Computed values

Zr3HfC in Pm-3m by HISS -> calculated band gap 0.00 eV